Computed values

Formula	Symmetry	System	Functional	Remark	Total magnetization of the cell [μB]	Maximum local spin moment [μB]
alpha-quartz GeO2	P3121	Ir substituting for Ge, 1 in 9	rSCAN	-	1	0.643
SnS2	Fd-3m	Cu substituting for Sn, 6.25% Cu	PBEsol	-	1	0.246
Cd4Se3Te	Amm2	neutral Cd-site vacancy (VCd) (next to 4 Se), supercell size: 32 atoms	HSE06	doubtful	0.499	0.138
orthorhombic ZnGeN2	-	Si-on-N substitution (SiN) (site 1 of 2), 1 in every 16 substituted	mBEEF	-	1	0.216